r2SCAN on r2SCAN+rVV10 geometries gives the reaction Si-N + HBr → Si-Br + H-N of one molecule with one Si-N bond in Si4O5N2 with an amorphous structure (at one 1.62 Å bond picked for a low transition state, with the attacked Si bonded to 4 N, and the leaving N to 2 Si at an angle of 142° to the bond) (remark: barely checked against measurements; a learned potential made the glass; probably about 0.2 eV too low, to judge by coupled cluster on molecules; the highest of 2 saddles; the attacked bond doesn't fully break) a relative TS energy ΔETS (w.r.t. the gas-phase reactant and guest-free glass) of 0.14 eV and a reaction barrier measured from the molecule's most stable state beside the bond of 0.22 eV.

PBE0-D3(BJ) on r2SCAN+rVV10 geometries predicts that the reaction Sr-O + NH3 → Sr-NH2 + H-O of one molecule with one Sr-O bond in SrTiO3 with an amorphous structure (mean over 3 typical bonds) (remark: barely checked against measurements; a learned potential made the glass; probably about 0.2 eV too low, to judge by coupled cluster on molecules; the search is unsure in glasses with a metal; at some sites the attacked bond doesn't fully break) has a relative TS energy ΔETS (w.r.t. the gas-phase reactant and guest-free glass) of 1.60 eV.

r2SCAN+rVV10 predicts that the reaction In-O + NH3 → In-NH2 + H-O of one molecule with one In-O bond in InGaZnO4 with an amorphous structure (at one 2.27 Å bond picked for a low product, with the attacked In bonded to 5 O, and the leaving O to 1 Ga, 2 Zn and 1 In at angles of 90°, 95° and 118° to the bond) (remark: barely checked against measurements; a learned potential made the glass; other bonds change too; probably about 0.2 eV too low, to judge by coupled cluster on molecules; the search is unsure in glasses with a metal; the attacked bond doesn't fully break; includes a lasting rearrangement of the glass) has a relative TS energy ΔETS (w.r.t. the gas-phase reactant and guest-free glass) of 1.68 eV.

r2SCAN on r2SCAN+rVV10 geometries gives the reaction Hf-O + H2S → Hf-SH + H-O of one molecule with one Hf-O bond in HfSiO4 with an amorphous structure (at one 2.07 Å bond picked as typical, with the attacked Hf bonded to 6 O, and the leaving O to 1 Si and 2 Hf at angles of 100° and 141° to the bond) (remark: barely checked against measurements; a learned potential made the glass; probably about 0.2 eV too low, to judge by coupled cluster on molecules; the search is unsure in glasses with a metal; the attacked bond doesn't fully break) a relative TS energy ΔETS (w.r.t. the gas-phase reactant and guest-free glass) of 2.20 eV and a reaction barrier measured from the molecule's most stable state beside the bond of 0.63 eV.

r2SCAN+rVV10 predicts that the reaction Al-O + NH3 → Al-NH2 + H-O of one molecule with one Al-O bond in Al3O3N with an amorphous structure (at one 1.98 Å bond picked for a low transition state, with the attacked Al bonded to 4 O and 1 N, and the leaving O to 3 Al at angles of 89° and 138° to the bond) (remark: barely checked against measurements; a learned potential made the glass; other bonds change too; probably about 0.2 eV too low, to judge by coupled cluster on molecules; the search is unsure in glasses with a metal; the attacked bond doesn't fully break; a higher saddle may lie on the way) has a relative TS energy ΔETS (w.r.t. the gas-phase reactant and guest-free glass) of 0.99 eV.

r2SCAN+rVV10 predicts that the reaction Si-O + HCl → Si-Cl + H-O of one molecule with one Si-O bond in densified non-crystalline SiO2 (mean over 3 typical bonds) (remark: barely checked against measurements; the glass is a bond-switching model; probably about 0.2 eV too low, to judge by coupled cluster on molecules; at some sites the attacked bond doesn't fully break) has a relative TS energy ΔETS (w.r.t. the gas-phase reactant and guest-free glass) of 2.33 eV and a reaction barrier measured from the molecule's most stable state beside the bond of 1.21 eV.

PBE0-D3(BJ) on r2SCAN+rVV10 geometries gives the reaction Si-C + CH3OH → Si-OCH3 + H-C of one molecule with one Si-C bond in amorphous SiOC (9 at.% C, no H, modeled as Si42C10O64) (at one 1.95 Å bond picked as typical, with the attacked Si bonded to 2 O and 2 C, and the leaving C to 4 Si at angles of 96°, 103° and 127° to the bond) (remark: barely checked against measurements; the glass is a bond-switching model; probably about 0.2 eV too low, to judge by coupled cluster on molecules) a relative TS energy ΔETS (w.r.t. the gas-phase reactant and guest-free glass) of 1.82 eV and a reaction barrier measured from the molecule's most stable state beside the bond of 2.41 eV.

rev-vdW-DF2 on r2SCAN+rVV10 geometries predicts that the reaction Si-O + HBr → Si-Br + H-O of one molecule with one Si-O bond in Si40O70 model of amorphous SiOₓ with x = 1.75 (at one 1.62 Å bond picked as typical, with the attacked Si bonded to 4 O, and the leaving O to 2 Si at an angle of 127° to the bond) (remark: barely checked against measurements; the glass is a bond-switching model; probably about 0.2 eV too low, to judge by coupled cluster on molecules; the attacked bond doesn't fully break) has a relative TS energy ΔETS (w.r.t. the gas-phase reactant and guest-free glass) of 1.63 eV and a reaction barrier measured from the molecule's most stable state beside the bond of 1.67 eV.

r2SCAN+rVV10 gives the reaction Si-H + CH3OH → Si-OCH3 + H2 of one molecule with one Si-H bond in hydrogenated amorphous silicon carbide (a-SiC:H, 42 at.% H, Si40C44H60 cell) (at one 1.49 Å bond picked as typical, with the attacked Si bonded to 1 H and 3 C, and the leaving H to 1 Si) (remark: barely checked against measurements; the glass is a bond-switching model; probably about 0.2 eV too low, to judge by coupled cluster on molecules) a relative TS energy ΔETS (w.r.t. the gas-phase reactant and guest-free glass) of 2.46 eV and a reaction barrier measured from the molecule's most stable state beside the bond of 1.90 eV.

rev-vdW-DF2//r2SCAN+rVV10 predicts that the reaction OH* + aniline → NHPh* + H2O (surface group's replacement) on hydroxyl-terminated hexagonal La2O3(0001) with a surface OH density of 10.0 nm⁻² (1.20 nm² cell) (remark: not checked against measurements; a higher saddle may lie on the way; the barrier may be largely the molecule's release from another site; the product isn't quite the equation's; the saddle covers only part of the step; the saddle may be that of another motion) has a TS energy vs. separated reactants of 0.12 eV and an Ea,rev (from adsorbed products) of 0.22 eV.

r2SCAN on r2SCAN+rVV10 geometries predicts that the reaction Si-CH3 + CH3OH → Si-OCH3 + CH4 of one molecule with one Si-CH3 bond in low-k organosilicate glass (SiCOH) with a 1:3 CH3:Si ratio (Si30C10O55H30 supercell) (at one 1.83 Å bond picked for a low transition state, with the attacked Si bonded to 3 O and 1 C, and the leaving C to 3 H and 1 Si at angles of 108°, 112° and 113° to the bond) (remark: barely checked against measurements; the glass is a bond-switching model; probably about 0.2 eV too low, to judge by coupled cluster on molecules) has a relative TS energy ΔETS (w.r.t. the gas-phase reactant and guest-free glass) of 1.68 eV and a reaction barrier measured from the molecule's most stable state beside the bond of 1.91 eV.

r2SCAN+rVV10 predicts that the reaction O-H* + BCl3 → O-BCl2* + HCl (first ligand exchange) on hydroxylated monoclinic HfO2(-111), with 2.3 terminal OH and 2.3 bridging OH per nm² (1.31 nm² cell) (remark: this method missed its lab check on barriers; a higher saddle may lie on the way; the saddle may be that of another motion) has an energy of the transition state with respect to the infinitely separated reactants of -1.53 eV and a backward barrier from an intermediate of 0.39 eV.

r2SCAN+rVV10 gives the reaction B-C + CH3OH → B-OCH3 + H-C of one molecule with one B-C bond in H-containing amorphous SiBCN (8 at.% H, simulated as Si28B24N54C8H10) (mean over 3 typical bonds) (remark: barely checked against measurements; the glass is a bond-switching model; this glass's gap and easiest reactions may be those of defects; probably about 0.2 eV too low, to judge by coupled cluster on molecules; many such bonds gave no path) a relative TS energy ΔETS (w.r.t. the gas-phase reactant and guest-free glass) of 1.79 eV.

r2SCAN+rVV10 predicts that the reaction Si-CH3 + HBr → Si-Br + CH4 of one molecule with one Si-CH3 bond in porous OSG (SiCOH) with CH3/Si = 2/3 (Si27C18O45H54 cell) (lowest found in a search over such bonds) (remark: barely checked against measurements; the glass is a bond-switching model; probably about 0.2 eV too low, to judge by coupled cluster on molecules) has a relative TS energy ΔETS (w.r.t. the gas-phase reactant and guest-free glass) of 1.24 eV.

PBE0-D3(BJ) on r2SCAN+rVV10 geometries predicts that the reaction Si-O + HF → Si-F + H-O of one molecule with one Si-O bond in Na2Si2O5 with an amorphous structure (at one 1.61 Å bond picked as typical, with the attacked Si bonded to 4 O, and the leaving O to 2 Si at an angle of 162° to the bond) (remark: barely checked against measurements; a learned potential made the glass; other bonds change too; probably about 0.2 eV too low, to judge by coupled cluster on molecules; the search is unsure in glasses with a metal; leaves out any barrier to the bond's final parting; a higher saddle may lie on the way) has a relative TS energy ΔETS (w.r.t. the gas-phase reactant and guest-free glass) of 0.95 eV.

r2SCAN on r2SCAN+rVV10 geometries predicts that the reaction Ta-N + H2 → Ta-H + H-N of one molecule with one Ta-N bond in amorphous Ta3N5 (at one 2.2 Å bond picked for a low transition state and for a low product, with the attacked Ta bonded to 6 N, and the leaving N to 3 Ta at angles of 94° and 172° to the bond) (remark: barely checked against measurements; a learned potential made the glass; probably about 0.2 eV too low, to judge by coupled cluster on molecules; the search is unsure in glasses with a metal; the attacked bond doesn't fully break) has a relative TS energy ΔETS (w.r.t. the gas-phase reactant and guest-free glass) of 0.84 eV and a reaction barrier measured from the molecule's most stable state beside the bond of 0.25 eV.